Calculated properties

Cs3UF7 (Cm) by r2SCAN+U shifted to the HSE06 gap => refractive index at 589 nm (at 19° from a) 1.49, refractive index at 589 nm (at 20° from c) 1.50, refractive index at 589 nm (along b) 1.50
TaMoO5 (C2/c) by r2SCAN+U shifted to the HSE06 gap => refractive index at 589 nm (along c) 2.42, refractive index at 589 nm (along b) 2.60, refractive index at 589 nm (perpendicular to the bc plane) 3.18
YAuOSe (P4/nmm) by r2SCAN shifted to the HSE06 gap => refractive index at 589 nm (across c) 3.24, refractive index at 589 nm (along c) 3.56
SrMnN2 (P21/c) by r2SCAN shifted to the HSE06 gap => refractive index at 589 nm (at 4° from c) 1.79, refractive index at 589 nm (nearly perpendicular to the bc plane) 2.67, refractive index at 589 nm (along b) 3.38
theta-alumina by r2SCAN shifted to the HSE06 gap => refractive index at 589 nm (at 18° from c) 1.69, refractive index at 589 nm (at 32° from a) 1.69, refractive index at 589 nm (along b) 1.70 [lab value: Al2O3 (phase not stated): refractive index 1.7555 (single crystal, in the basal plane, long-wavelength electronic limit n_inf, extrapolated)]
Zr2FePtSb2 (I-42d) by r2SCAN shifted to the HSE06 gap => refractive index at 589 nm (across c) 5.79, refractive index at 589 nm (along c) 5.65
F2 O6 Rh1 S2 (No. 2) by r2SCAN+rVV10 shifted to the HSE06 gap => refractive index at 589 nm (at 17° from c) 1.60, refractive index at 589 nm (at 47° from b) 1.69, refractive index at 589 nm (at 15° from a) 1.73
bismuth vanadate (No. 5) by r2SCAN shifted to the HSE06 gap + spin-orbit coupling => refractive index at 589 nm (along b) 2.13, refractive index at 589 nm (at 4° from c) 2.17, refractive index at 589 nm (nearly perpendicular to the bc plane) 2.37 [lab value: BiVO4 (phase not stated): refractive index 2.45 (single crystal, at 670 nm, mean refractive index)]
F6 Mn1 Ni1 Zn1 (No. 163) by r2SCAN+U shifted to the HSE06 gap => refractive index at 589 nm (across c) 1.55, refractive index at 589 nm (along c) 1.53
H1 O3 P1 Rb2 (No. 62) by r2SCAN shifted to the HSE06 gap => refractive index at 589 nm (along a) 1.57, refractive index at 589 nm (along b) 1.56, refractive index at 589 nm (along c) 1.56
MgCd2I6 (C2/m) by r2SCAN+rVV10 shifted to the HSE06 gap => refractive index at 589 nm (at 38° from c) 2.22, refractive index at 589 nm (along b) 2.26, refractive index at 589 nm (at 52° from a) 2.27
XeNO3F (P21/c) by r2SCAN+rVV10 shifted to the HSE06 gap => refractive index at 589 nm (at 34° from c) 1.68, refractive index at 589 nm (along b) 1.74, refractive index at 589 nm (at 33° from a) 2.16